Simulation summary

| Formula | Space group | Case | Functional | Remark | Mean electron mass [electron masses] |
|---|---|---|---|---|---|
| cubic Rb-Ba-Hg-Bi compound RbBaHgBi | #216 | - | HSE06 hybrid DFT | - | 0.19 |
| cubic sodium yttrium cobalt oxide NaYCo4O8 | #216 | ε_biax = -1% in the (001) plane | GGA-PBEsol | doubtful | 0.99 |
| orthorhombic K2SiAs2 | #72 | - | mBJ | - | 1.07 |
| triclinic C2H7N3O2 | #2 | - | rVV10 | - | 3.35 |
| K2NaGeOF5 | I4mm | - | r2SCAN meta-GGA | - | 0.59 |
| trigonal lead zinc oxide PbZn7O8 | #156 | - | LAK | - | 0.63 |
| CsAlS2 | C2/c | -2.25% uniaxial strain along [010], other dimensions held | HSE06 hybrid DFT | - | 0.33 |
| Zn3STe2 | P1 | - | r2SCAN meta-GGA | - | 0.12 |